Calculated properties

Calculations on Hf₄Nb₄Ni₃Pd in #107 with HISS (remark: doubtful: it includes the strain energy of another functional's geometry) yield a mixing energy relative to HfNbPd and HfNbNi in the P4/nmm structure of 10.49 meV atom⁻¹. With HISS, we obtain for Hf₄Nb₄NiPd₃ in #107 (remark: doubtful: it includes the strain energy of another functional's geometry) a mixing energy relative to HfNbPd and HfNbNi in the P4/nmm structure of 9.529 meV atom⁻¹.